First-principles data

## FeLaF6 (Fm-3m, no. 225), under biaxial strain of +1.6% in the (110) plane, other dimensions fixed
PBEsol results
largest atomic spin magnetic moment: 4.072 μB
strain energy per atom: 5.272 meV per atom
average in-plane stress (σ_xx + σ_yy)/2 (tensile > 0): 2.648 GPa

## Mg3BaO4 (Cmmm, no. 65)
HSE06 results
calculated energy band gap: 3.68 eV

## GaYF6 (Fm-3m, no. 225), under biaxial strain of +2% in the (001) plane, other dimensions fixed
PET-MAD-S 1.6+D3(BJ) (machine-learned potential) results
strain energy per atom: 10.14 meV per atom
average in-plane stress (σ_xx + σ_yy)/2 (tensile > 0): 4.641 GPa

## TlNaS (P3m1, no. 156)
LDA results
volume: 24.6 Å³ per atom

## MoMg2O5 (Cmcm, no. 63)
HSE06 results
largest normal-mode wavenumber at the simulation cell's Brillouin-zone center: 886.2 cm⁻¹

## Pt8Mn (I4/mmm, no. 139)
r²SCAN+rVV10 results
formation energy per atom: -0.25 eV per atom

## Sn3As2S6 (P-3, no. 147)
PBEsol results
length of lattice vector a: 6.924 Å
lattice parameter c: 6.512 Å
crystal density: 4.289 g cm⁻³
mean nearest-neighbor separation: 2.445 Å
average S nearest-neighbor distance: 2.288 Å

## MoN (P63/mmc, no. 194)
r2SCAN results
length of lattice vector a: 2.846 Å
lattice parameter c: 11.39 Å
crystal density: 9.142 g cm⁻³
mean nearest-neighbor separation: 2.156 Å
shortest Mo–X distance (X in the first shell): 2.137 Å
longest Mo–neighbour distance in the first coordination sphere: 2.212 Å
measured: MoN (hexagonal): density = 9.18 g/cm³ (theoretical density)

## Al2InP3 (P3m1, no. 156), under 1 GPa pressure
r2SCAN results
remark: without LO-TO splitting
ω_max(Γ): 451 cm⁻¹

## In4N2PSb (P3m1, no. 156), under biaxial strain of -3% in the (0001) plane, other dimensions fixed
CHGNet 0.3.0 (machine-learned potential) results
remark: doubtful: it relaxed to a cell whose proportions differ from the given one's by over 8%
strain energy per atom: 13.14 meV per atom
average in-plane stress (σ_xx + σ_yy)/2 (tensile > 0): -3.358 GPa

## CoB (Cmcm)
r²SCAN+rVV10+SOC results
calculated energy band gap: 0.00 eV
measured: CoB (Pnma): band gap = 0 eV (a metal, no gap)

## CoTe5 (P2/m, no. 10), under 2 GPa pressure
BEEF-vdW results
DOS within ~0.2 eV of E_F: 0.601 states/eV per atom

## Ga2NP (P3m1, no. 156)
PET-OMat-S+D3(BJ) (machine-learned potential) results
volume: 15.6 Å³ per atom

## SnO2 (Pbca)
PBEsol results
lowest optical phonon frequency at Γ (imaginary shown as negative): 93.13 cm⁻¹

## Ti3NbCN3 (P4/mmm), on the lattice of Ti3HfCN3
mBEEF results
DOS within ~0.2 eV of E_F: 0.400 states/eV per atom

## IrTi2 (I4/mcm, no. 140)
PBEsol results
calculated energy band gap: 0.00 eV

## MgCdZn2Se4 (P3m1)
PBEsol results
CBM effective mass: 0.10 mₑ

## GaNi2Fe2 (R-3m, no. 166)
LDA results
DOS within ~0.2 eV of E_F: 1.000 states/eV per atom
spin polarization ratio near the Fermi energy: -61.14 %
largest atomic spin magnetic moment: 2.662 μB

## NbAg3Se3Te (R3m, no. 160)
PBEsol results
volume: 28.7 Å³ per atom

## Ba2MgAs2 (Cmc21)
RS-DDH results
calculated energy band gap: 1.59 eV

## Au3CuSb8 (C2/m, no. 12)
PBEsol results
volume: 25.0 Å³ per atom

## ZnRbSbI6 (P312, no. 149)
PBEsol results
remark: without LO-TO splitting
ω_max(Γ): 159 cm⁻¹

## In4PAs2Sb (I-4)
mTASK results
calculated energy band gap: 0.65 eV

## Ir7NiTa4 (C2/m, no. 12), (001) biaxial strain, ε = -2%
r2SCAN results
length of lattice vector a: 7.713 Å
lattice parameter b: 7.457 Å
lattice parameter c: 6.412 Å
crystal density: 20.09 g cm⁻³
mean nearest-neighbor separation: 2.668 Å
shortest Ni–X distance (X in the first shell): 2.682 Å

## AlTlZnSe2STe (P1, no. 1)
r2SCAN results
volume: 27.1 Å³ per atom

## Ni3Pt2 (R-3m, no. 166)
PBEsol results
lowest optical phonon frequency at Γ (imaginary shown as negative): 54.60 cm⁻¹

## CuFr5O2Po (P4/mmm, no. 123), under uniaxial strain of +1% in the [110] direction
v2-sregTM results
remark: doubtful: the gap is so narrow that the bands may be crossed or inverted
calculated lowest direct band-gap energy E_dir: 0.072 eV

## Na5BiF8 (C2/m)
PBEsol results
remark: doubtful: it relaxed to a cell whose proportions differ from the given one's by over 8%
bulk modulus B_0: 33 GPa

## NbTaAsP3 (P1, no. 1)
GAM results
ΔH_mix relative to TaNbAs4 (Cm) and TaNbP4 (Cm): 8.338 meV per atom

## BiMoN3 (Pmc21)
HSE06 results
calculated lowest direct band-gap energy E_dir: 1.692 eV

## ZnCsAs (C2/m, no. 12)
PBEsol results
volume: 31.7 Å³ per atom

## FeCa2O3 (Immm, no. 71), constrained to the Sr2FeO3 lattice
r²SCAN+SOC results
magnetic moment: 0.57 μB per atom